* orthorhombic AsBa4Cl5 (space group Immm): r2SCAN+rVV10 calculated VBM–CBM gap 1.77 eV
* MgS (space group P63/m): HSE06 calculated VBM–CBM gap 4.67 eV
* orthorhombic Ge2Ir2Y3 (space group Pbcm): r2SCAN calculated VBM–CBM gap 0.00 eV
* trigonal BiCoO8P2 (space group P-3m1): HSE06 calculated VBM–CBM gap 2.24 eV